formula & case & method & remark & result \\
\hline
H-covered Si$_{0.5}$Ge$_{0.5}$(100) surface (2×1, 1 H on each dimer atom) & etch step H(g) → H (on the site's neighbour Si), with the surface's Si-Si parted (the first reaction of H• near the Ge-Si back bond of (*Ge)(*Si)(*SiH)GeH), near the site: one Si that starts bonded to Si at 2.34, Si at 2.36, Si at 2.39 and Ge at 2.40 Å, 1.22 nm² cell & r2SCAN+rVV10 & this method missed its lab check on barriers; another bond may react more easily; no saddle was found; one random arrangement of the alloy; semilocal DFT tends to lower or remove radicals' barriers & E$_{act}$ (measured from the beginning of the reaction pathway) 0.00 eV \\
bare α-Al2O3(0001) & reaction Zr(NEtMe)4 → Zr(NEtMe)3* + NEtMe* (dissociative adsorption), 1.37 nm² cell & r2SCAN+rVV10 & this method missed its lab check on barriers & transition-state energy above the adsorbed reactants 0.72 eV; TS energy relative to isolated reactants -5.83 eV; E$_{a}$ (reverse) 0.05 eV \\
otherwise uncovered AlAs(110) & reaction SH* → S* + H* (decomposition of an adsorbed fragment; the group's H moves to a surface As atom that is three or more bonds from its site, and its S atom bonds to a surface Al atom that is two bonds from its site) at two bonded surface atoms (Al-SH and As-H), 1.36 nm² cell & r2SCAN+rVV10 & this method missed its lab check on barriers; the products lie above the transition state; the saddle covers only part of the step & barrier height ΔE‡ 0.51 eV \\
H-terminated Ge(110) (one H per surface Ge atom) & etch step (*Ge)(*GeH)2GeCl + H2O(g) → (*Ge)(*GeH)GeCl(OH) + *GeH2 (H2O breaking the Ge-Ge chain bond), 1.36 nm² cell & HSE06-D3(BJ)//r2SCAN+rVV10 with a ωB97M-V cluster correction & r2SCAN+rVV10 missed its lab check on barriers & intrinsic activation barrier (referenced to the adsorbed reactants) 2.65 eV; TS energy relative to isolated reactants 2.43 eV; E$_{a}$ (reverse) 1.25 eV \\